When AgCl (Fm-3m) is measured, the electron affinity is 3 eV. Within mTASK, the (100) facet of silver(I) chloride (AgCl) (space group No. 136) (3.5-Å-thick slab) is found to have an electron affinity (EA) of 1.67 eV. Within DFT-HSE06, Sb on the Se site (site 2 of 2) in a sheet of ordered MoS<sub>1.25</sub>Se<sub>0.5</sub>Te<sub>0.25</sub> (sublattice concentration 1/8) (remark: doubtful) is found to have an electron affinity (EA) of 4.93 eV. Within HSE03, the (11-20) surface of InAl3As2Sb2 (space group P3m1) (4.2 Å film) is found to have an electron affinity (EA) of 3.60 eV. The (010) facet of BiGaSr (space group No. 62) (9.7-Å-thick slab) was studied in PBEsol+D3(BJ), where its electron affinity (EA) equals 3.59 eV.